CsCl-type PdLi (#221), biaxially strained by +3% in the (111) plane, cell otherwise fixed | PBEsol | DOS near E_F (about ±0.2 eV) 0.356 states/eV per atom | mean carrier speed at the Fermi energy 7.471 10⁵ m/s | energy relative to the unstrained structure 13.15 meV/atom | mean biaxial stress (tension positive) 5.224 GPa
Rh2Ti (#65) | LDA | DOS near E_F (about ±0.2 eV) 0.681 states/eV per atom
PtRu2Ta (#119) | PBEsol+SOC | DOS near E_F (about ±0.2 eV) 0.678 states/eV per atom
LaRuRhAs2 (I-4m2) | HSE06 | DOS near E_F (about ±0.2 eV) 0.325 states/eV per atom | shear modulus (VRH average) 52.96 GPa | VRH-averaged elastic modulus E 136.9 GPa | elastic stiffness c11 246.6 GPa | elastic stiffness c12 97.33 GPa | elastic stiffness c13 76.30 GPa
Ru7Ti (#187) | LDA | DOS near E_F (about ±0.2 eV) 0.998 states/eV per atom
WRu2Ir (P4/mmm) | PBEsol | DOS near E_F (about ±0.2 eV) 0.687 states/eV per atom | mean carrier speed at the Fermi energy 4.958 10⁵ m/s | shear modulus (VRH average) 202.9 GPa | VRH-averaged elastic modulus E 511.7 GPa | elastic stiffness c11 531.8 GPa | elastic stiffness c12 272.9 GPa
Ir3Ta (#194) | vdW-DF3-opt2 | DOS near E_F (about ±0.2 eV) 0.378 states/eV per atom
PtNiSi2 (Pmc21) | HSE06 | DOS near E_F (about ±0.2 eV) 0.184 states/eV per atom
NiCuSrP2 (#119) | rSCAN | DOS near E_F (about ±0.2 eV) 0.299 states/eV per atom
WTaS3Se (P3m1) | r2SCAN+rVV10 | DOS near E_F (about ±0.2 eV) 0.404 states/eV per atom
AuPtRhMg (#47) | LDA | DOS near E_F (about ±0.2 eV) 1.006 states/eV per atom | mean carrier speed at the Fermi energy 3.577 10⁵ m/s
NbMo5Pt2 (P-4m2) | BEEF-vdW | DOS near E_F (about ±0.2 eV) 1.178 states/eV per atom